Compound & Case & Theory & Remark & Absorption energy (Cl taken from gaseous HCl minus ½ H2, negative if exothermic) [eV] & Energy relative to Cl on the surface [eV] \\
\hline
subsurface Cl interstitial in Ti(0001) & 1.9 Cl atoms/nm², most stable site up to 2.15 Å deep & r²SCAN+rVV10 on rescaled rev-vdW-DF2 geometries & the same calculation in rev-vdW-DF2 missed its lab check on pure metals; magnetic, but relaxed without spin & 0.05 & 3.20 \\